Computed values

r²SCAN run on Ta segregant at the Σ11 (332)[1-10] STGB in fcc Cu, most compressed Cu substitutional site, solute coverage 1/1.20 nm⁻² (remark: this method missed its lab check) finished: E_seg relative to a substitutional site in bulk Cu (negative if bound) = -0.05 eV